Calculations on Ru2CoAl3 [Cmmm] with WC yield an electronic density of states near the Fermi level (within about 0.2 eV) of 0.765 states/eV per atom.

With DFT-r2SCAN, we obtain for NbGe₂ [I4/mmm, #139] (-0.75% equibiaxial strain in (001)) an electronic density of states near the Fermi level (within about 0.2 eV) of 0.286 states/eV per atom, an average electron speed at the Fermi level of 7.428 10⁵ m/s, a total energy per atom referenced to zero strain of 1.951 meV per atom and an avg. in-plane stress (+ = tension) of -2.614 GPa.

Calculations on Rb₂AgNiF₆ [Fm-3m, #225] with TASK yield an electronic density of states near the Fermi level (within about 0.2 eV) of 0.154 states/eV per atom, a spin polarisation near the Fermi level of 82.78 % and a maximum atom-resolved spin moment of 1.372 μB.

With DFT-r2SCAN, we obtain for CaRuC [P4/nmm, #129] (under an applied pressure of 1.5 GPa) an electronic density of states near the Fermi level (within about 0.2 eV) of 0.435 states/eV per atom.